{"compound": "triclinic InPSe₃S", "space_group": "P1, No. 1", "method": "r2SCAN", "(∂Eg/∂T)_V at 300 K [meV/K]": -0.76, "zero-point vibrational correction to the bandgap without lattice expansion [meV]": -118, "phonon-induced band gap shift at 300 K (fixed lattice, including zero-point motion) [meV]": -288}
{"compound": "rhombohedral NaSr₃NbO₆", "space_group": "R3̄c, No. 167", "method": "r2SCAN", "volume per atom [Å³ per atom]": 14.5}
{"compound": "triclinic Cu₃(PO₄)₂", "space_group": "P1̄, No. 2", "method": "r2SCAN", "one-dimensional r.m.s. amplitude of vibration of copper atoms at 0 K [Å]": 0.044, "one-dimensional r.m.s. amplitude of vibration of phosphorus atoms at 0 K [Å]": 0.040, "one-dimensional r.m.s. amplitude of vibration of oxygen atoms at 0 K [Å]": 0.056}
{"compound": "Zr2NiP2", "space_group": "P63/mmc", "system": "holes", "method": "HSE06 + SOC", "Seebeck coefficient at 600 K and a carrier concentration of 1e+18 cm⁻³ [μV K⁻¹]": -16, "Seebeck coefficient at 600 K and a carrier concentration of 1e+19 cm⁻³ [μV K⁻¹]": -16, "Seebeck coefficient at 600 K and a carrier concentration of 1e+20 cm⁻³ [μV K⁻¹]": -14, "Seebeck coefficient at 600 K and a carrier concentration of 1e+21 cm⁻³ [μV K⁻¹]": 0}
{"compound": "In4SiS4", "space_group": "Cc", "method": "HSE06 + SOC", "intrinsic carrier density at 600 K [per cm³]": 1.5e+15, "intrinsic carrier density at 900 K [per cm³]": 1.4e+17}
{"compound": "Ag2CdO4", "space_group": "I41/amd", "system": "at 300 K", "method": "r2SCAN", "cubic force at classical thermal amplitudes (% of harmonic)": 18, "Γ_4ph as a percentage of Γ_total for heat-carrying phonons": 8, "coherences' conductivity κC as a percentage of total lattice thermal conductivity": 5}
{"compound": "orthorhombic Ba₃AlAs₃", "space_group": "Cmce, No. 64", "system": "absolute temperature 300 K", "method": "r2SCAN+rVV10", "frequency at 50% cumulative lattice thermal conductivity [cm⁻¹]": 26, "frequency at 90% cumulative lattice thermal conductivity [cm⁻¹]": 75}
{"compound": "Sr2Zr7O16", "space_group": "R-3", "system": "holes", "method": "HSE06 + SOC", "Seebeck coefficient at 900 K and a carrier concentration of 1e+18 cm⁻³ [μV K⁻¹]": 764, "Seebeck coefficient at 900 K and a carrier concentration of 1e+19 cm⁻³ [μV K⁻¹]": 566, "Seebeck coefficient at 900 K and a carrier concentration of 1e+20 cm⁻³ [μV K⁻¹]": 368, "Seebeck coefficient at 900 K and a carrier concentration of 1e+21 cm⁻³ [μV K⁻¹]": 176}